compound, case, theory, remark, reaction enthalpy at 298 K [eV]
the reaction Ru(chd)(CO)3(g) + 1/2 O2(g) → Ru(s) + C6H6(g) + 3 CO(g) + H2O(g), "chd: 1,3-cyclohexadiene", ωB97M(2) with measured sublimation enthalpies, the same calculation in ωB97M-V missed its lab check, -0.45